Simulation summary

| crystal | system | method | remark | anharmonic vibrational frequency in the Morse approximation [cm^-1] |
|---|---|---|---|---|
| β-Si3N4(0001) (NH2: 6.0 nm⁻², NH: 6.0 nm⁻²) | band of the N-H stretch of hydrogen-bonded NH bonded to two Si (one mode per cell) at the reacting site after the step N-HfCl3* + NH3 → N-HfCl2(NH2)* + HCl (earlier: HfCl4 binds at N-H and loses Cl as HCl), 1.5 nm² surface cell | r2SCAN+rVV10 | such values missed their lab check in r2SCAN+rVV10; the product may have lower forms; rough for a hydrogen-bonded group | 2872 |